Simulation summary

With r2SCAN+rVV10, we obtain for Mo(CO)6 adsorbed on a full inhibitor layer of 3-hexyne (bound by hexyne → C6H9* + ½ H2; 2.8 per nm²), less one molecule per cell, on bare TiN(100) (1.78 nm² cell) a shortest O–Ti distance between the molecule and the surface (O in the molecule, Ti in the surface) of 2.13 Å, a shortest C–Ti distance between the molecule and the surface (C in the molecule, Ti in the surface) of 2.18 Å, a Δz of the precursor's Mo from the undisturbed layer's top heavy atom, positive above it of -0.9 Å and a Bader net charge of the adsorbate of -1.29 e. Calculations on H2O adsorbed on a full inhibitor layer of trimethoxy(propyl)silane (bound by Si(nPr)(OMe)3 → SiC5H13O2* + CH3O*; 1.3 per nm²) on bare C54-TiSi2(001) (1.57 nm² cell) with r2SCAN+rVV10 (remark: the slab has a lower form) yield a shortest O–Ti distance between the molecule and the surface (O in the molecule, Ti in the surface) of 2.23 Å.